Simulation summary

With r2SCAN, we obtain for orthorhombic strontium yttrium copper sulfide SrYCuS3 (Pnma) a vibrational contribution to the free energy at 50 K of 33 meV atom⁻¹, a vibrational contribution to the free energy at 100 K of 30 meV atom⁻¹, a vibrational contribution to the free energy at 200 K of 12 meV atom⁻¹, a vibrational contribution to the free energy at 298 K of -17 meV atom⁻¹, a vibrational contribution to the free energy at 600 K of -146 meV atom⁻¹ and a vibrational contribution to the free energy at 1000 K of -377 meV atom⁻¹.